With LDA, we obtain for TaPt₈ (I4/mmm, #139) a N(E) within ~0.4 eV of E_F of 0.786 states/eV per atom.
Calculations on neutral V_Cd (site 5 of 7) in Cd₇SnS₂Se₆ (P1, #1) (32-atom host supercell) with PBEsol yield a N(E) within ~0.4 eV of E_F of 0.182 states/eV per atom.
Calculations on Ir_Pd in Cu3Au-type PdCu₃ (1-in-8 replacement) with PBEsol yield a N(E) within ~0.4 eV of E_F of 0.490 states/eV per atom.
Calculations on TiSi (C2/c, #15) with PBEsol yield a θ_D from elastic constants of 645.0 K.
With optB86b-vdW, we obtain for Be_Ge in Hf₃Ge₂ (P4/mbm, #127) (1-in-12 replacement) (remark: doubtful: it includes the strain energy of another functional's geometry) a substitution energy of 1.4 eV.
With PBEsol+SOC, we obtain for U₂Ir₂Sn (P4/mbm, #127) (remark: doubtful) a N(E) within ~0.4 eV of E_F of 1.835 states/eV per atom, a highest spin magnetic moment among all atomic sites of 0.635 μ_B and a max. abs. orbital moment on a single atom of 1.057 μ_B.
Calculations on MgSc₂Au₄In (112̄0) (R3̄m, #166) (slab thickness = 9.4 Å) with HSE06 yield a calculated electronic band gap of 0.0 eV.
With PBEsol, we obtain for the (110) surface of rutile VO2 (P42/mnm) (6.4 Å film) a N(E) within ~0.2 eV of E_F of 0.390 states/eV per atom, a spin polarization around the Fermi energy of 55.73 % and a highest spin magnetic moment among all atomic sites of 0.839 μ_B.
With r²SCAN+rVV10, we obtain for NiAu₄Cu₅ (110) (P4/mmm, #123) (slab thickness = 8.2 Å) a surface energy of 1.7 J/m².
With r2SCAN, we obtain for the (11-20) surface of LaTlSeTe (R3m) (4.5 Å film) a calculated smallest valence-to-conduction band gap at the same k-point of 2.501 eV.
With HSE06, we obtain for Ti substituting for Cr in HfCrRuAl (F-43m) (1 in 8) a calculated maximum gap around the Fermi energy of 0.273 eV, a calculated ε(lowest unoccupied) − ε(highest occupied) of 0.273 eV, a net spin magnetisation per cell of 22 μ_B and a highest spin magnetic moment among all atomic sites of 3.464 μ_B.
With MACE-MPA-0 (machine-learned potential), we obtain for MnRuP₄ (P2/m, #10) a cell volume per atom of 14 Å³ per atom.
With r2SCAN, we obtain for a film, in (110) orientation, of Co₂Pt (~7 Å slab cut parallel to {100} of the cubic parent structure, with Ni occupying the outermost Co sites) an electron work function of 5.0 eV.
With HSE06, we obtain for La_Ca in ordered CaPd₂Ge₁.₅Si₀.₅ (C222, #21) (1-in-6 replacement) a N(E) within ~0.4 eV of E_F of 0.349 states/eV per atom.
With r2SCAN, we obtain for a film, in (100) orientation, of NbNi₈ (~11 Å slab cut parallel to {110} of the cubic parent structure, with Cu occupying the outermost Ni sites) (remark: doubtful) an electron work function of 4.7 eV.
Calculations on Ti2Cu2Al11Ga (P1) (close pair) with PBEsol yield a N(E) within ~0.4 eV of E_F of 0.354 states/eV per atom.
Calculations on Hf₂CoSn (100) (P2₁/m, #11) (slab thickness = 10.9 Å) with PET-OMat-S (machine-learned potential) yield a surface energy of 1.1 J/m².
With HSE06, we obtain for P substituting for Ir in IrO2 (P42/mnm) (1 in 8) a substitution energy of -2.7 eV.
With HSE06+D3, we obtain for a free-standing 2D crystal of PtSSe (R3̄m, #166) (2-layer-thick film) an IP of 6.6 eV.
With PBEsol, we obtain for neutral Ru_Pt (site 1 of 5) in RuPt₁₄Pd (P4/mmm, #123) (32-atom host supercell) a N(E) within ~0.4 eV of E_F of 1.444 states/eV per atom.
Calculations on neutral Cᵢ in Au₈Al (C2/m, #12) (27-atom supercell, Au-rich conditions) with HSE06 (remark: doubtful: it includes the strain energy of another functional's geometry) yield an E_f of 4.3 eV.
With r2SCAN, we obtain for Ga_Zn in cubic Zn₃N₂ (1-in-24 replacement) an a of 9.741 Å, an average bond length at the dopant site (4 nearest neighbors) of 1.994 Å and an atomic volume change ΔΩ/Ω_0 of 0.767 %.
Calculations on Ni_Pd in PdAl (P2₁3, #198) (1-in-16 replacement) with LDA yield a N(E) within ~0.4 eV of E_F of 0.281 states/eV per atom.
Calculations on Pd₃S₄ (Fd3̄m, #227) with HISS yield a N(E) within ~0.4 eV of E_F of 0.159 states/eV per atom.
Calculations on ordered Sn₀.₂Ge₀.₈Te (010) (Cm, #8) (slab thickness = 6.3 Å) with HSE06@PBE yield a conduction band minimum below the vacuum level of 4.1 eV.
Calculations on Bi_As in CuGa₃As₂Te₂ (P4̄m2, #115) (1-in-8 replacement) with PET-OMat-S+D3(BJ) (machine-learned potential) yield a substitution energy of 1.0 eV.
Calculations on C_O (site 1 of 2) in Zr₄O (R3̄, #148) (1-in-6 replacement) with vdW-DF2 yield a N(E) within ~0.4 eV of E_F of 0.795 states/eV per atom.
Calculations on SrCaCd₂P₃ (Cm, #8) with PBEsol+D3(BJ) (remark: doubtful: it includes the strain energy of another functional's geometry) yield a formation energy referenced to the C2/m phases of Sr₂Cd₂P₃ and Ca₂Cd₂P₃ of 7.198 meV atom⁻¹.
Calculations on VMoC (P3m1) with PBEsol yield a N(E) within ~0.4 eV of E_F of 0.483 states/eV per atom, an isotropic shear modulus μ (Hill approximation) of 155.4 GPa, a polycrystalline Young's modulus (Hill) of 389.1 GPa, an elastic stiffness coefficient c11 of 516.8 GPa, an elastic stiffness coefficient c12 of 120.2 GPa and an elastic stiffness coefficient c13 of 150.6 GPa.
With PBEsol, we obtain for ordered Mg₀.₁Zn₀.₃Cd₀.₆S₀.₂Te₀.₈ (P1, #1) (remark: doubtful: it relaxed to a cell whose proportions differ from the given one's by over 8%) a directional harmonic mean hole mass ⟨1/m_h*⟩⁻¹ of 0.420 m_e and a formation energy referenced to the Imm2 phases of Mg₂Cd₃STe₄ and Zn₂Cd₃STe₄ of 1.381 meV atom⁻¹.
Calculations on Ta4V4FeCo3 (P422) with r²SCAN+rVV10 yield a N(E) within ~0.4 eV of E_F of 1.068 states/eV per atom and a formation energy referenced to the P4/nbm phases of TaVCo and TaVFe of -1.058 meV atom⁻¹.
Calculations on Ag₈Cu (P1̄, #2) with PET-MAD-S 1.6 (machine-learned potential) yield a formation energy of 0.0 eV atom⁻¹.